DFT results

monolayer SnGeSSe adopting the SnS structure, with Ge and S located above Sn and Se, optimized from a polar starting geometry by r2SCAN+rVV10 (remark: not checked against measurements) -> effective charge per metal atom averaged over the polar displacement 4.2 e
monolayer PbGeSSe adopting the SnS structure, with Ge and S located above Pb and Se, optimized from a polar starting geometry by DFT-PBEsol (remark: not checked against measurements) -> effective charge per metal atom averaged over the polar displacement 4.1 e